Computed values

Ba3Rh(CN)3 (space group P63/m)
functional: G0W0 from r2SCAN (with r2SCAN's spin-orbit coupling added)
calculated spin-orbit-corrected G0W0 minimum direct gap: 1.87 eV
calculated energy difference between the lowest direct and fundamental quasiparticle gaps (G₀W₀ including spin–orbit coupling): 0.58 eV

LiSrYS3 (space group #12)
functional: G0W0 from r2SCAN (with r2SCAN's spin-orbit coupling added)
calculated spin-orbit-corrected G0W0 minimum direct gap: 3.54 eV
calculated energy difference between the lowest direct and fundamental quasiparticle gaps (G₀W₀ including spin–orbit coupling): 0.22 eV

Ge3TeSe2 (space group #156)
functional: G0W0 from r2SCAN (with r2SCAN's spin-orbit coupling added)
calculated spin-orbit-corrected G0W0 minimum direct gap: 0.78 eV
calculated energy difference between the lowest direct and fundamental quasiparticle gaps (G₀W₀ including spin–orbit coupling): 0.19 eV

Sr4Sn4O11 (space group #1)
functional: G0W0 from r2SCAN (with r2SCAN's spin-orbit coupling added)
calculated spin-orbit-corrected G0W0 minimum direct gap: 2.62 eV
calculated energy difference between the lowest direct and fundamental quasiparticle gaps (G₀W₀ including spin–orbit coupling): 0.13 eV

SnSi2O6 (space group #15)
functional: G0W0 from r2SCAN (with r2SCAN's spin-orbit coupling added)
calculated spin-orbit-corrected G0W0 minimum direct gap: 6.76 eV
calculated energy difference between the lowest direct and fundamental quasiparticle gaps (G₀W₀ including spin–orbit coupling): 0.07 eV

BaC4O4 (space group I4/mcm)
functional: G0W0 from r2SCAN (with r2SCAN's spin-orbit coupling added)
calculated spin-orbit-corrected G0W0 minimum direct gap: 5.66 eV
calculated energy difference between the lowest direct and fundamental quasiparticle gaps (G₀W₀ including spin–orbit coupling): 0.10 eV

Ga2SiTe (space group #122)
functional: G0W0 from r2SCAN (with r2SCAN's spin-orbit coupling added)
calculated spin-orbit-corrected G0W0 minimum direct gap: 1.57 eV
calculated energy difference between the lowest direct and fundamental quasiparticle gaps (G₀W₀ including spin–orbit coupling): 0.12 eV

GaGeO3 (space group #162)
functional: G0W0 from r2SCAN (with r2SCAN's spin-orbit coupling added)
calculated spin-orbit-corrected G0W0 minimum direct gap: 4.83 eV
calculated energy difference between the lowest direct and fundamental quasiparticle gaps (G₀W₀ including spin–orbit coupling): 0.07 eV

ZrGe2O6 (space group #136)
functional: G0W0 from r2SCAN (with r2SCAN's spin-orbit coupling added)
calculated spin-orbit-corrected G0W0 minimum direct gap: 5.01 eV
calculated energy difference between the lowest direct and fundamental quasiparticle gaps (G₀W₀ including spin–orbit coupling): 0.00 eV

Mg2HgSe3 (space group #9)
functional: G0W0 from r2SCAN (with r2SCAN's spin-orbit coupling added)
calculated spin-orbit-corrected G0W0 minimum direct gap: 2.55 eV
calculated energy difference between the lowest direct and fundamental quasiparticle gaps (G₀W₀ including spin–orbit coupling): 0.00 eV

CaZnSe2 (space group P-4m2)
functional: G0W0 from r2SCAN (with r2SCAN's spin-orbit coupling added)
calculated spin-orbit-corrected G0W0 minimum direct gap: 3.20 eV
calculated energy difference between the lowest direct and fundamental quasiparticle gaps (G₀W₀ including spin–orbit coupling): 0.14 eV

Ag2CdSiTe2Se2 (space group #5)
functional: G0W0 from r2SCAN (with r2SCAN's spin-orbit coupling added)
calculated spin-orbit-corrected G0W0 minimum direct gap: 1.59 eV
calculated energy difference between the lowest direct and fundamental quasiparticle gaps (G₀W₀ including spin–orbit coupling): 0.00 eV